First-principles data

Q: What does DFT-LDA give for CsRbW4O12 [F-43m]?
A: The volume is 14.8 Å³ per atom.

Task: estimate the DFT (PBEsol) result for Hf3SiO8 [R-3].
Answer: ρ 9.389 g/cm³, mean nearest-neighbour distance 1.895 angstrom, a 6.884 angstrom, unit-cell parameter c 8.941 angstrom and average distance from the Hf site to its 6 nearest neighbors 2.116 angstrom

Q: What does MACE-MPA-0 (machine-learned potential) give for CoInSn2 [P-6m2]?
A: The lowest optical-branch frequency at the BZ center (negative for an imaginary mode) is 49.60 cm⁻¹.

Task: estimate the PBE+D3 result for LiAgF4 [P21/c] (at 5 GPa) (remark: doubtful).
Answer: harmonic mean of the directional hole effective masses 5.430 mₑ

Q: What does DFT (PBEsol) give for CdCuB4H16 [Cmm2]?
A: The average DOS within approximately ±0.4 eV of the Fermi level is 0.147 states/eV per atom.

Task: estimate the MACE-MPA-0 (machine-learned potential) result for Zn2SeTe [P3m1] (at 6 GPa) (remark: without LO-TO splitting).
Answer: highest phonon wavenumber at q = 0 (without LO–TO splitting) 233 cm⁻¹

Task: estimate the DFT (PBE) result for ordered Si0.25Ge0.75 [P-4m2] (+3.6% biaxial strain in the (001) plane).
Answer: lowest optical-branch frequency at the BZ center (negative for an imaginary mode) 86.35 cm⁻¹

Q: What does DFT (PBEsol) give for Ti [P6/mmm] (at 2 GPa)?
A: The mean Fermi velocity ⟨v_F⟩ is 2.382 10⁵ m/s.

Task: estimate the MACE-MPA-0 (machine-learned potential) result for MgGeN2 [P3m1] (+3% uniaxial strain along [0001], other dimensions held) (remark: without LO-TO splitting).
Answer: highest phonon wavenumber at q = 0 (without LO–TO splitting) 757 cm⁻¹

Q: What does DFT (PBE) give for FePtAuNi [Pmmm] (at 8 GPa)?
A: The average DOS within approximately ±0.4 eV of the Fermi level is 0.948 states/eV per atom and the maximum local spin moment is 3.145 Bohr magnetons.

Task: estimate the PET-OMAD-S (machine-learned potential) result for Cs2Ge2Cl3Br3 [P-4m2] (remark: without LO-TO splitting).
Answer: highest phonon wavenumber at q = 0 (without LO–TO splitting) 190 cm⁻¹

Task: estimate the rSCAN result for zinc-blende GaP [F-43m].
Answer: m_e* 0.30 mₑ
As measured, it has an electron mass of 0.25 m_e (n-type, cyclotron mass, B along [100], pulsed-field cyclotron resonance).